| Crystal | Symmetry | System | Method | Remark | Result |
|---|---|---|---|---|---|
| vanadium telluride V<sub>2</sub>Te<sub>3</sub> | - | 2D sheet | DFT (PBEsol) | - | work function φ 4.62 eV |
| Au-In-Sn compound Au<sub>6</sub>In<sub>2</sub>Sn | C2/m | (010) facet, film thickness 8.0 Å | HSE06 hybrid DFT | - | computed band gap E<sub>g</sub> 0.00 eV |
| manganese monogermanide | P6/mmm | (10-11) facet, film thickness 10.8 Å | r2SCAN meta-GGA | - | magnetic moment 1.46 μB/atom |
| CsTiSeS2 | P-1 | (110) surface, 10.3 Å film | r2SCAN meta-GGA | - | valence band maximum below the vacuum level 4.11 eV |
| As<sub>4</sub>Ga<sub>4</sub>InN | R3m | - | PET-MAD-S 1.6 (machine-learned potential) | - | elastic stiffness c44 35.43 GPa; isotropic Poisson ratio (VRH) 0.257; empirical-model Hv 6.311 GPa; longitudinal sound velocity v<sub>l</sub> (polycrystalline) 4.802 km s⁻¹; shear sound speed (polycrystalline) 2.748 km s⁻¹; elastic Debye temperature θ<sub>D</sub> 328.3 K |
| As<sub>3</sub>GaIn<sub>3</sub>Sb | Pmm2 | Si<sub>As</sub> defect (next to 2 Ga and 2 In), 1 in every 12 substituted | BEEF-vdW | - | computed occupied-unoccupied gap 0.000 eV |
| strontium indium oxide Sr<sub>9</sub>In<sub>3</sub>O<sub>2</sub> | P-3m1 | In<sub>i</sub><sup>×</sup> defect, 28-atom supercell, referenced to the pure elements | rev-vdW-DF2 | - | defect formation enthalpy ΔH<sub>f</sub> 2.26 eV |
| chromium gallium carbide | R-3m | - | DFT-LDA | doubtful: it includes the strain energy of another functional's geometry | E<sub>form</sub> -0.11 eV per atom |
| lanthanum scandium platinum silicide La<sub>2</sub>ScPt<sub>3</sub>Si<sub>4</sub> | P-4m2 | Sc<sub>Pt</sub><sup>×</sup> defect (5-fold site), simulation box of 30 atoms | HSE12 | - | N(E) within ~0.4 eV of E<sub>F</sub> 0.299 states/eV per atom |
| beryllium cadmium telluride BeCd<sub>3</sub>Te<sub>4</sub> | P-43m | - | r2SCAN meta-GGA | - | longitudinal sound velocity v<sub>l</sub> (polycrystalline) 3.501 km s⁻¹; shear sound speed (polycrystalline) 1.794 km s⁻¹; elastic Debye temperature θ<sub>D</sub> 189.1 K |
| lanthanum iridium rhodium arsenide LaIrRhAs<sub>2</sub> | P4/nmm | (100) facet, film thickness 4.3 Å | HISS | doubtful: it includes the strain energy of another functional's geometry | surface energy per unit area 1.05 J/m^2 |
| silver zinc gallium telluride AgZnGaTe<sub>3</sub> | Cm | (010) facet, film thickness 8.7 Å | mTASK | - | valence band maximum below the vacuum level 5.23 eV |
| cobalt monosilicide | P2<sub>1</sub>/c | (010) facet, film thickness 8.7 Å | HSE06 hybrid DFT | - | N(E) within ~0.2 eV of E<sub>F</sub> 0.292 states/eV per atom |
| As<sub>4</sub>CdIn<sub>4</sub>Se | R3m | Ge<sub>As</sub> defect (site 1 of 4), 1 in every 16 substituted | HSE06 hybrid DFT | - | computed occupied-unoccupied gap 0.000 eV |
| calcium vanadium oxide Ca<sub>5</sub>VO<sub>6</sub> | C2/m | Va<sub>O</sub><sup>×</sup> defect (site 2 of 2), simulation box of 36 atoms | r2SCAN meta-GGA | not the ground state | M<sub>tot</sub> per cell 9 μ_B; maximum spin magnetic moment on a single atom 2.494 μ_B |
| RbCd4P2As | R-3m | neutral H interstitial, 32-atom cell | r2SCAN meta-GGA | - | computed occupied-unoccupied gap 0.000 eV |